Simulation summary

RPBE on rescaled r²SCAN geometries predicts that cleavage through a sheet of interstitial C in the (100) plane of Mo (space group Im-3m) (2.52 C per nm² or 1 per 4 primitive cells of the plane, neutral cell, cut between atomic planes 1.58 Å apart) (remark: not checked against measurements; may be of another magnetic state) has a change in rigid work of separation per C atom relative to the pure crystal of -1.59 eV, an ideal cleavage strength (rigid separation, estimated at the opening where the r2SCAN stress peaks) of 35.1 GPa and a relative change in maximum cleavage stress with respect to the pristine crystal, estimated at the separation where the r²SCAN traction peaks of -5.4 %.